the solution-phase equilibrium [ZnCl₃(H₂O)]⁻ ⇄ [ZnCl₃(OH)]²⁻ + H⁺ (solvent: water) was studied in ωB97M-V/SMD//B3LYP-D4 with no outer waters and a literature proton hydration energy (remark: this method missed its lab check; the method's mean absolute error on like measurements is 4.1 log units), where its acid dissociation exponent at 25 °C equals 11.0 and its standard Gibbs energy of reaction (ΔrG°) at 25 °C equals 62.7 kJ/mol.